B1 Fe1 Sr1 [P4/nmm], Ca_{Sr}, 1 of 8 replaced | HSE06 | density of electronic states g(E) within roughly 0.4 eV on either side of the Fermi level: 0.386 states/eV per atom | spin polarization near EF: -2.80 % | net spin magnetization integrated over the cell: 11.15 μB | largest local magnetic moment (spin contribution): 1.549 μB